Simulation summary

GLLB-SC gives Ba5SSe4 (Immm, No. 71) a computed E_g^dir of 4.175 eV.